Simulation summary

Formula  Symmetry  Functional  Result
monoclinic Zn$_4$ZrTiO$_8$  C2/m  r2SCAN  shear modulus μ 62.3 GPa; tensile modulus 166 GPa; Poisson's ratio 0.33; volumetric mass density 5.54 g cm⁻³; bulk modulus B 165 GPa; universal anisotropy index A^U 0.85
La2Pt5Cu5  Pmmm  r2SCAN  mean interband ε″ (800–2500 nm) 32
NaTlFe2I8  C2/m  r2SCAN+U+rVV10  hole effective mass along [010] 2.5 m_0; hole effective mass along a direction 17° from [10$\bar{1}$] 4.4 m_0; hole effective mass at 21° from the normal to the ab plane 6.8 m_0
tetragonal Ca$_2$Ag$_3$Zn$_5$  P$\bar{4}$m2  r2SCAN  average QTAIM charge of Ca 1.41 e; average QTAIM charge of Ag -0.56 e; average QTAIM charge of Zn -0.23 e
Am2O2I  C2/m  r2SCAN  second-order elastic constant C$_{11}$ 110 GPa; second-order elastic constant C$_{12}$ 44.1 GPa; second-order elastic constant C$_{13}$ 25.6 GPa; second-order elastic constant C$_{22}$ 101 GPa; second-order elastic constant C$_{23}$ 28.0 GPa; second-order elastic constant C$_{33}$ 66.9 GPa
tetragonal Ca$_2$MgAuN  P4/mmm  r2SCAN  shortest Mg–N bond length 2.09 angstrom; shortest Ca–N bond length 2.43 angstrom; shortest Ca–Au bond length 3.21 angstrom
NaCl-type InTe  -  r2SCAN+rVV10  second-order elastic constant C$_{11}$ 77.1 GPa; second-order elastic constant C$_{12}$ 35.8 GPa; second-order elastic constant C$_{44}$ 12.9 GPa
triclinic Sb$_6$O$_5$F$_8$  P1  r2SCAN+rVV10  distance to the convex hull 56 meV/atom; atomisation energy per atom 4.02 eV atom⁻¹; volumetric mass density 4.98 g cm⁻³; DFT+SOC formation energy -1.999 eV atom⁻¹
orthorhombic Mo$_5$SiP$_2$  Immm  r2SCAN  ρλ along the worst axis 27.1 ×10⁻¹⁶ Ω m²
tetragonal La$_3$CuAg$_2$  P4/mmm  r2SCAN  second-order elastic constant C$_{11}$ 74.9 GPa; second-order elastic constant C$_{12}$ 41.6 GPa; second-order elastic constant C$_{13}$ 45.7 GPa; second-order elastic constant C$_{33}$ 73.8 GPa; second-order elastic constant C$_{44}$ 22.0 GPa; second-order elastic constant C$_{66}$ 21.5 GPa
tetragonal HfTaSe  P4/nmm  r2SCAN+rVV10  volume per atom 19.9 A^3/atom
monoclinic NiMnV$_4$O$_{12}$  C2  r2SCAN+U  magnetic moment 0.39 μ_B/atom